DFT results

Crystal  System  Method  Normalised absorption cross-section σ_abs/σ_geo at 1064 nm  Disk resonance wavelength λ_res [nm]  Ratio of the disk's absorption cross section at resonance to its geometric cross section
perovskite SrVO3  wavelength: 1064, diameter: 100, height: 30  FDTD  0.48  1434  3.60